Crystal  Symmetry  Functional  Result
NH4In(HPO3)2  P63mc  r2SCAN+rVV10 shifted to the HSE06 gap  n∞ 1.60; high-frequency dielectric constant ε∞ 2.55; index of refraction at 589 nm 1.61; birefringence in the long-wavelength limit 0.019; birefringence (λ = 589 nm) 0.019; constringence 65
As2TeSe2  C2/m  r2SCAN+rVV10 shifted to the HSE06 gap  n∞ 4.24; high-frequency dielectric constant ε∞ 18.0; index of refraction at 589 nm 5.37; birefringence in the long-wavelength limit 0.540; birefringence (λ = 589 nm) 1.515; absorption threshold for vertical transitions at α = 1 μm⁻¹ 1.16 eV